According to r2SCAN+rVV10, the cubic MgSe2 (110)/hexagonal MoTe2 (0001) interface has an interfacial work of separation of 0.311 J/m², a shortest film–substrate distance of 2.89 Å and a dipole-induced potential shift at the interface of 0.344 eV. At the r2SCAN+rVV10 level, Re(0001) on Sc2Si2O7(111) (thortveitite structure) (remark: this method failed a lab check: a work of adhesion's change between two substrates) shows an interfacial work of separation of 1.49 J/m², an effective work of adhesion min(W_sep, 2γ_metal) of 1.49 J/m² and an equilibrium wetting angle θ_eq of 122 degrees. According to r2SCAN+rVV10, the cubic RbF (100)/tetragonal CaHI (001) interface has an interfacial work of separation of 0.175 J/m², a shortest film–substrate distance of 3.85 Å and a dipole-induced potential shift at the interface of -0.470 eV. According to r2SCAN+rVV10, Fd-3m ScNi2(100) on P42/mnm ZnF2(100) (remark: this method failed a lab check: work of separation) has an interfacial work of separation of 2.92 J/m². At the r2SCAN+rVV10 level, the rhombohedral AgScO2 (0001)/orthorhombic Bi2MoO6 (100) interface shows an interfacial work of separation of 1.03 J/m², a shortest film–substrate distance of 2.09 Å and a dipole-induced potential shift at the interface of -0.731 eV. According to r2SCAN+rVV10, Pbam PbZrO3(001) on C2/c Li3TaO4(001) has an interfacial work of separation of 2.24 J/m², a shortest film–substrate distance of 2.01 Å and a dipole-induced potential shift at the interface of -0.870 eV. According to r2SCAN+rVV10, the hexagonal Ru (10-11)/tetragonal ZrO2 (001) interface, lattice match 2 (remark: this method failed a lab check: work of separation) has an interfacial work of separation of 1.76 J/m². At the r2SCAN+rVV10 level, the tetragonal PrOCl (001)/tetragonal NdOCl (001) interface shows an interfacial work of separation of 0.795 J/m², a shortest film–substrate distance of 3.12 Å and a dipole-induced potential shift at the interface of -0.110 eV. At the r2SCAN+rVV10 level, the cubic NaBr (110)/orthorhombic ScAlN2 (010) [wurtzite (10-10)] interface shows an interfacial work of separation of 0.984 J/m², a shortest film–substrate distance of 2.32 Å and a dipole-induced potential shift at the interface of -0.346 eV. At the r2SCAN+rVV10 level, the hexagonal Ru (0001)/tetragonal BaMoO4 (101) interface (remark: this method failed a lab check: work of separation) shows an interfacial work of separation of 0.695 J/m². At the r2SCAN+rVV10 level, the hexagonal NbSe2 (0001)/orthorhombic Co2Si (001) interface shows an interfacial work of separation of 1.35 J/m², a shortest film–substrate distance of 2.26 Å and a contact potential difference Φ(NbSe2) − Φ(Co2Si) of 0.939 eV. According to r2SCAN+rVV10, the cubic NbC (100)/cubic ErMg (100) interface, lattice match 2 has an interfacial work of separation of 2.42 J/m², a shortest film–substrate distance of 2.36 Å and a contact potential difference Φ(NbC) − Φ(ErMg) of 0.532 eV. At the r2SCAN+rVV10 level, R-3m Sb(0001) on P-3m1 MgI2(0001) (remark: this method failed a lab check: work of separation) shows an interfacial work of separation of 0.224 J/m². At the r2SCAN+rVV10 level, P42/mnm CrO2(110) on Fm-3m Ag(110), fit 2 shows an interfacial work of separation of 1.67 J/m², a shortest film–substrate distance of 2.38 Å and a contact potential difference Φ(CrO2) − Φ(Ag) of 1.79 eV. According to r2SCAN+rVV10, F-43m ZnSe(110) on Cc Ga2Se3(010) has an interfacial work of separation of 1.06 J/m², a shortest film–substrate distance of 2.41 Å and a dipole-induced potential shift at the interface of 0.431 eV. According to r2SCAN+rVV10, the cubic MgS (100)/HfO2 (100) [Pca2_1] interface has an interfacial work of separation of 1.64 J/m², a shortest film–substrate distance of 1.97 Å and a dipole-induced potential shift at the interface of -0.676 eV. According to r2SCAN+rVV10, the hexagonal Hf (10-10)/rhombohedral MgCN2 (01-12) interface (remark: this method failed a lab check: work of separation) has an interfacial work of separation of 1.66 J/m². According to r2SCAN+rVV10, the orthorhombic AlGaN2 (100) [wurtzite (11-20)]/orthorhombic RbO (011) interface has an interfacial work of separation of 0.689 J/m², a shortest film–substrate distance of 1.84 Å and a dipole-induced potential shift at the interface of 2.09 eV. According to r2SCAN+rVV10, I4/m Ta4N5(001) on Fm-3m CaO(100) (remark: this method failed a lab check: work of separation) has an interfacial work of separation of 1.41 J/m². According to r2SCAN+rVV10, the monoclinic Ga2O3 (100)/cubic GaAs (110) interface has an interfacial work of separation of 0.336 J/m², a shortest film–substrate distance of 3.00 Å and a dipole-induced potential shift at the interface of 0.521 eV. According to r2SCAN+rVV10, the trigonal MgCl2 (0001)/hexagonal CdSe (10-10) interface has an interfacial work of separation of 0.151 J/m², a shortest film–substrate distance of 3.44 Å and a dipole-induced potential shift at the interface of -0.132 eV. At the r2SCAN+rVV10 level, the rhombohedral In6WO12 (11-20)/cubic BaS (100) interface shows an interfacial work of separation of 1.13 J/m², a shortest film–substrate distance of 2.47 Å and a dipole-induced potential shift at the interface of 0.846 eV. At the r2SCAN+rVV10 level, the cubic ScPdSb (100)/tetragonal LaOBr (001) interface shows an interfacial work of separation of 0.342 J/m², a shortest film–substrate distance of 2.77 Å and a dipole-induced potential shift at the interface of 0.479 eV. According to r2SCAN+rVV10, the cubic Ti3AlN (111)/hexagonal ZnO (11-20) interface (remark: this method failed a lab check: work of separation) has an interfacial work of separation of 3.43 J/m². At the r2SCAN+rVV10 level, the tetragonal HfO2 (100)/tetragonal CuAlS2 (110) interface shows an interfacial work of separation of 1.93 J/m², a shortest film–substrate distance of 1.82 Å and a dipole-induced potential shift at the interface of -2.66 eV. At the r2SCAN+rVV10 level, the tetragonal ZnF2 (100)/tetragonal LaOBr (001) interface shows an interfacial work of separation of 0.353 J/m², a shortest film–substrate distance of 2.35 Å and a dipole-induced potential shift at the interface of 0.368 eV. At the r2SCAN+rVV10 level, the hexagonal BeO (10-10)/tetragonal TlSe (211) interface, lattice match 2 shows an interfacial work of separation of 0.584 J/m², a shortest film–substrate distance of 2.47 Å and a dipole-induced potential shift at the interface of 0.0552 eV. According to r2SCAN+rVV10, the cubic CdSe (110)/SnSe (010) [Cmcm] interface, lattice match 2 has an interfacial work of separation of 0.311 J/m², a shortest film–substrate distance of 2.88 Å and a dipole-induced potential shift at the interface of 0.392 eV. According to r2SCAN+rVV10, the Re (0001)–N-ended TaN (10−12) (tungsten carbide type) interface has an interfacial work of separation of 3.12 J/m², an effective work of adhesion min(W_sep, 2γ_metal) of 3.12 J/m², an equilibrium wetting angle θ_eq of 91.5 degrees and a separation between the metal and substrate slabs of 1.47 Å. At the r2SCAN+rVV10 level, the cubic Li2S (111)/cubic Mg2Sn (111) interface shows an interfacial work of separation of 0.431 J/m², a shortest film–substrate distance of 2.78 Å and a dipole-induced potential shift at the interface of -1.29 eV. According to r2SCAN+rVV10, the W (100) [Pm-3n]/hexagonal ZnO (10-10) interface (remark: this method failed a lab check: work of separation) has an interfacial work of separation of 2.90 J/m². According to r2SCAN+rVV10, P4/nmm LaOCl(001) on P4/nmm LaOBr(001) has an interfacial work of separation of 0.615 J/m², a shortest film–substrate distance of 3.28 Å and a dipole-induced potential shift at the interface of -0.0466 eV.